Calculated properties

At the HSE06 level, the vacancy–vacancy complex (V$_{C}$–V$_{C}$) in 4H-SiC (space group #186) (on the hexagonal site of C and the quasi-cubic site of C, net spin 0 μB at charge +2 and 1 μB at charge +1) (remark: such barriers missed their lab check, and real ones can be far lower) shows a Marcus capture barrier (electron capture at charge +2) of 0.77 eV, a classical capture barrier from the configuration-coordinate curves (hole capture at charge +1) of 0.36 eV and a Marcus capture barrier (hole capture at charge +1) of 0.26 eV.
According to DD-r²SCAN, interstitial Fe in β-Si$_{3}$N$_{4}$ (space group #176) (net spin 2 μB at charge 0 and 3 μB at charge -1, in a metastable form at charge 0) (remark: a lower electronic state was found; other motions may carry the capture; such barriers missed their lab check, and real ones can be far lower) has a Marcus capture barrier (electron capture at charge 0) of 1.78 eV.
At the HSE06 level, a Hf-site vacancy in ferroelectric orthorhombic HfO$_{2}$ (net spin 0 μB at charge 0 and 1 μB at charge -1) (remark: the same atoms are lower as another defect; a lower electronic state was found; the carrier changes its orbital on the way; one vibration describes it poorly; such barriers missed their lab check, and real ones can be far lower) shows a Marcus capture barrier (electron capture at charge 0) of 0.11 eV, a classical capture barrier from the configuration-coordinate curves (hole capture at charge -1) of 0.37 eV and a Marcus capture barrier (hole capture at charge -1) of 0.21 eV.
According to HISS, interstitial Si in alpha-quartz SiO$_{2}$ (net spin 0 μB at charge +2 and 1 μB at charge +1, in a metastable form at charge +2) (remark: one vibration describes it poorly; the carrier changes its orbital on the way; such barriers missed their lab check, and real ones can be far lower) has a Marcus capture barrier (electron capture at charge +2) of 0.35 eV, a classical capture barrier from the configuration-coordinate curves (hole capture at charge +1) of 1.35 eV and a Marcus capture barrier (hole capture at charge +1) of 0.31 eV.
According to HSE06, substitutional Mn in Ge-I (net spin 3 μB at charge 0 and 4 μB at charge -1) (remark: may be a broken-symmetry spin state; such barriers missed their lab check, and real ones can be far lower) has a Marcus capture barrier (electron capture at charge 0) of 1.84 eV and a Marcus capture barrier (hole capture at charge -1) of 0.12 eV.
According to HISS, substitutional S in diamond cubic Si (net spin 1 μB at charge +1 and 0 μB at charge 0) (remark: such barriers missed their lab check, and real ones can be far lower) has a Marcus capture barrier (electron capture at charge +1) of 0.54 eV.
According to r2SCAN, a Te-on-O substitution in monoclinic Ga$_{2}$O$_{3}$ (on the O site with 3 Ga neighbours at a mean 1.91 Å, net spin 0 μB at charge +6 and 1 μB at charge +5, in a metastable form at charge +6) (remark: it has rearranged away from the named sites; the same atoms are lower as another defect; one charge is never the lowest (negative U); an unsure charge correction; the carrier changes its orbital on the way; such barriers missed their lab check, and real ones can be far lower) has a Marcus capture barrier (electron capture at charge +6) of 0.13 eV.
According to r2SCAN, a Re-on-Ga substitution in wurtzite GaN (net spin 0 μB at charge +4 and 1 μB at charge +3) (remark: an unsure charge correction; one charge would lose its carrier to a band; such barriers missed their lab check, and real ones can be far lower) has a Marcus capture barrier (electron capture at charge +4) of 1.96 eV, a classical capture barrier from the configuration-coordinate curves (hole capture at charge +3) of 0.25 eV and a Marcus capture barrier (hole capture at charge +3) of 0.25 eV.